r²SCAN on HSE06 geometries gives Ca on Hf's site next to Nb on Hf's site in monoclinic HfO2 (P21/c) (charge -2, spin 1/2, about C1 symmetry, nucleus: Nb with 7 O at 1.95 to 2.27 Å, part of the defect and with the most spin) (remark: transition-metal guests' couplings missed their lab check; the orbital term is left out, and may be large; in a test radical the isotropic part was over 25% off the all-electron value) an axial ⁹³Nb hyperfine coupling b (A∥ = a + 2b) of -89.7 MHz.